Calculated properties

wurtzite GaN [No. 186], phosphorus substituting for nitrogen, charge +1, spin 1/2, about C1 symmetry, nucleus: Ga with 4 N at 1.92 to 1.97 Å, 4.98 Å from the atom with the most spin; r²SCAN on HSE06 geometries; quadrupole coupling eQVzz/h of ⁶⁹Ga: 9.42 MHz; net spin on the atom (in its Voronoi cell): 0.003 electrons